Simulation summary

Q: What does r²SCAN give for the (110) facet of tetragonal ZnAu3Y4 [P4/mmm] (film thickness 10.1 Å)?
A: The average distance from each atom to its closest neighbor is 2.964 Å, the distance between the top and bottom atomic planes of the slab is 7.667 Å and the minimum nearest-neighbour distance is 2.930 Å.

Task: estimate the r²SCAN result for the (110) surface of MgPdAuZn [F-43m] (6.6 Å film).
Answer: average distance from each atom to its closest neighbor 2.658 Å, distance between the top and bottom atomic planes of the slab 4.808 Å and minimum nearest-neighbour distance 2.577 Å

Task: estimate the HSE result for the (010) facet of monoclinic ThLi2K2S4 [C2/m] (film thickness 6.2 Å).
Answer: average distance from each atom to its closest neighbor 2.558 Å, distance between the top and bottom atomic planes of the slab 6.619 Å and minimum nearest-neighbour distance 2.305 Å

Task: estimate the HSE result for the (10-10) facet of trigonal Zn2CdSe3 [P31m] (film thickness 12.2 Å).
Answer: average distance from each atom to its closest neighbor 2.466 Å, distance between the top and bottom atomic planes of the slab 10.66 Å and minimum nearest-neighbour distance 2.390 Å

Task: estimate the r²SCAN result for the (010) facet of TiSi2-type TiGe2 (film thickness 10.7 Å).
Answer: average distance from each atom to its closest neighbor 2.604 Å, distance between the top and bottom atomic planes of the slab 9.851 Å and minimum nearest-neighbour distance 2.553 Å

Q: What does r²SCAN give for the (100) facet of stannite HgCu2GeS4 (film thickness 5.5 Å)?
A: The average distance from each atom to its closest neighbor is 2.213 Å, the distance between the top and bottom atomic planes of the slab is 5.396 Å and the minimum nearest-neighbour distance is 2.146 Å.

Q: What does GGA-PBEsol give for a (10-10) film of TiCoGe (about 10 Å thick (on the ordered crystal's own axes), with Ni for the outermost Co)?
A: The average distance from each atom to its closest neighbor is 2.395 Å, the out-of-plane distance between the outermost atoms is 9.235 Å and the separation between a replacement atom and the closest atom in the rest of the thin film is 2.337 Å.

Q: What does r²SCAN give for the (100) facet of orthorhombic Hg4MgSeTe4 [Imm2] (film thickness 4.6 Å)?
A: The average distance from each atom to its closest neighbor is 2.707 Å, the distance between the top and bottom atomic planes of the slab is 2.880 Å and the minimum nearest-neighbour distance is 2.572 Å.

Q: What does GGA-PBEsol give for the (010) surface of YNiZn3 [P21/m] (4.0 Å film)?
A: The average distance from each atom to its closest neighbor is 2.458 Å, the distance between the top and bottom atomic planes of the slab is 2.515 Å and the minimum nearest-neighbour distance is 2.405 Å.

Task: estimate the GGA-PBEsol result for the (110) facet of tetragonal Fe8Si [I4/mmm] (film thickness 10.3 Å).
Answer: average distance from each atom to its closest neighbor 2.427 Å, distance between the top and bottom atomic planes of the slab 9.338 Å and minimum nearest-neighbour distance 2.421 Å

Q: What does GGA-PBEsol give for the (100) surface of UBi2 [P4/nmm] (4.4 Å film) (remark: not the ground state)?
A: The average distance from each atom to its closest neighbor is 3.063 Å, the distance between the top and bottom atomic planes of the slab is 3.583 Å and the minimum nearest-neighbour distance is 3.017 Å.

Task: estimate the r2SCAN+D3(BJ) result for a 2D slab of orthorhombic ordered W0.5Mo0.5Te2 [Pmn21] (2 ML).
Answer: average distance from each atom to its closest neighbor 2.738 Å, out-of-plane distance between the outermost atoms 11.26 Å and average interlayer spacing 7.133 Å

Q: What does r²SCAN give for the (100) facet of tetragonal In2Ni2Ca [I4/mmm] (film thickness 4.3 Å)?
A: The average distance from each atom to its closest neighbor is 2.505 Å, the distance between the top and bottom atomic planes of the slab is 2.444 Å and the minimum nearest-neighbour distance is 2.229 Å.

Task: estimate the r²SCAN result for the (001) surface of Sc3PdGe3 [C2/m] (12.3 Å film).
Answer: average distance from each atom to its closest neighbor 2.632 Å, distance between the top and bottom atomic planes of the slab 10.72 Å and minimum nearest-neighbour distance 2.451 Å

Q: What does r²SCAN give for the (010) surface of Sr2Pt2InSn3 [Cm] (8.9 Å film)?
A: The average distance from each atom to its closest neighbor is 2.812 Å, the distance between the top and bottom atomic planes of the slab is 7.017 Å and the minimum nearest-neighbour distance is 2.667 Å.

Task: estimate the r²SCAN result for the (110) facet of tetragonal IrRuO4 [I41md] (film thickness 4.5 Å).
Answer: average distance from each atom to its closest neighbor 1.904 Å, distance between the top and bottom atomic planes of the slab 4.013 Å and minimum nearest-neighbour distance 1.873 Å

Task: estimate the HSE result for the (100) surface of FrTl2Cl3 [I4/mmm] (4.7 Å film).
Answer: average distance from each atom to its closest neighbor 3.083 Å, distance between the top and bottom atomic planes of the slab 3.293 Å and minimum nearest-neighbour distance 2.997 Å

Task: estimate the r²SCAN result for the (110) surface of CuZnAs [F-43m] (6.1 Å film).
Answer: average distance from each atom to its closest neighbor 2.407 Å, distance between the top and bottom atomic planes of the slab 4.453 Å and minimum nearest-neighbour distance 2.361 Å

Q: What does r²SCAN give for the (100) surface of CuIn2AsSe2 [I-4m2] (8.4 Å film)?
A: The average distance from each atom to its closest neighbor is 2.503 Å, the distance between the top and bottom atomic planes of the slab is 7.189 Å and the minimum nearest-neighbour distance is 2.352 Å.

Q: What does r²SCAN give for the (11-20) facet of trigonal MnAgSe2 [P-3m1] (film thickness 5.6 Å)?
A: The average distance from each atom to its closest neighbor is 2.500 Å, the distance between the top and bottom atomic planes of the slab is 4.124 Å and the minimum nearest-neighbour distance is 2.433 Å.

Task: estimate the HSE result for the (100) surface of Cd5S4Se [I-4] (13.9 Å film).
Answer: average distance from each atom to its closest neighbor 2.472 Å, distance between the top and bottom atomic planes of the slab 13.72 Å and minimum nearest-neighbour distance 2.329 Å

Q: What does HSE give for the (010) surface of Cs2In2As2O [C2/m] (10.8 Å film)?
A: The average distance from each atom to its closest neighbor is 2.534 Å, the distance between the top and bottom atomic planes of the slab is 9.056 Å and the minimum nearest-neighbour distance is 2.012 Å.

Task: estimate the r2SCAN+D3(BJ) result for a 2D slab of CdI2-type HfS2 (3 ML).
Answer: average distance from each atom to its closest neighbor 2.535 Å, out-of-plane distance between the outermost atoms 14.64 Å and average interlayer spacing 5.886 Å

Q: What does GGA-PBEsol give for the (11-20) surface of Sn4GeTe5 [R-3m] (6.6 Å film) (remark: doubtful: the cells may differ in a second way, such as a distortion that only some of them made, so their differences needn't come from the stated change)?
A: The average distance from each atom to its closest neighbor is 2.880 Å, the distance between the top and bottom atomic planes of the slab is 5.311 Å and the minimum nearest-neighbour distance is 2.531 Å.